Calculated properties

At the rMS-RPBEl level, a neutral Au-on-Ge antisite (Au_{Ge}) in CaAu2GaGe (P4/nmm) (30-atom host supercell) shows a density of states within about 0.4 eV of the Fermi level of 0.403 states/eV per atom.
According to hybrid DFT (HSE06), a neutral vacant Ru site (Va_{Ru}) (next to 1 Ag, 9 Al and 4 Ru) in Ru2NiAgAl6 (Amm2) (30-atom host supercell) has a density of states within about 0.4 eV of the Fermi level of 0.196 states/eV per atom.
At the optB88-vdW level, TaNi2Al3 (P4/mmm) shows a density of states within about 0.4 eV of the Fermi level of 0.402 states/eV per atom.
At the DFT (PBEsol) level, a substitutional Ca impurity at the Mg site (Ca_{Mg}) in BaMgPdZn (R3m) (1/8 substitution) shows a density of states within about 0.4 eV of the Fermi level of 0.558 states/eV per atom.
According to hybrid DFT (HSE06), a neutral Al interstitial (Al_{i}) in Ga7AlN6P2 (P3m1) (48-atom host supercell) has a density of states within about 0.4 eV of the Fermi level of 0.060 states/eV per atom.
According to r2SCAN+rVV10, In substituting for Ga in Y2Co4GaGe3 (P-4m2) (1 in 4) has a density of states within about 0.4 eV of the Fermi level of 0.715 states/eV per atom.
At the DFT-LDA level, a neutral Y-on-Sc antisite (Y_{Sc}) in YScAgCu (P4mm) (32-atom host supercell) shows a density of states within about 0.4 eV of the Fermi level of 0.844 states/eV per atom.
At the SCAN level, Sb substituting for Si in Cr3Si (Pm-3n) (1 in 8) shows a density of states within about 0.4 eV of the Fermi level of 0.680 states/eV per atom.
At the AM05 level, C substituting for O (site 1 of 2) in KSrNb2O6 (Cmmm) (1 in 18) shows a density of states within about 0.4 eV of the Fermi level of 0.129 states/eV per atom.
According to N12, a substitutional Pb impurity at the Sn site (Pb_{Sn}) in MgZr6Sn (P-6m2) (1/6 substitution) has a density of states within about 0.4 eV of the Fermi level of 0.971 states/eV per atom.
At the vdW-DF2 level, MoRu6Al5 (Immm) shows a density of states within about 0.4 eV of the Fermi level of 0.528 states/eV per atom.
At the DFT (r2SCAN) level, a substitutional Al impurity at the Si site (Al_{Si}) (next to 5 Hf, 3 Pd and 1 Si) in Hf2PdSi2 (C2/m) (1/12 substitution) shows a density of states within about 0.4 eV of the Fermi level of 0.396 states/eV per atom.
According to r2SCAN+SOC, K3ZrNb2O9 (P-3m1) has a density of states within about 0.4 eV of the Fermi level of 0.390 states/eV per atom.
At the LDA+SOC level, CaPd4Ga6 (P-6m2) shows a density of states within about 0.4 eV of the Fermi level of 0.365 states/eV per atom.
According to MS-PBEl, La6In2NF (Fm-3m) has a density of states within about 0.4 eV of the Fermi level of 0.691 states/eV per atom.
At the DFT (r2SCAN) level, a substitutional Hg impurity at the Al site (Hg_{Al}) in Ti3ZnAl (C2/c) (1/6 substitution) shows a density of states within about 0.4 eV of the Fermi level of 0.887 states/eV per atom.